Simulation summary

bare Mo(110) slab, surface Mo atom (bonded to 10 Mo, and to 2 F of the adsorbate; 0.1 Å above the adsorbate-free surface's top heavy atom) beside reacted F2 (split into 2 × F (on Mo)), at a coverage of 0.89/nm²
functional: r²SCAN+rVV10
remark: other products may be lower
shortest Mo–Mo bond length: 2.63 angstrom
longest Mo-Mo bond distance: 3.22 angstrom
d_min(Mo_surf–F_ads): 2.12 angstrom
largest Mo(surface)–F(adsorbate) bond distance: 2.30 angstrom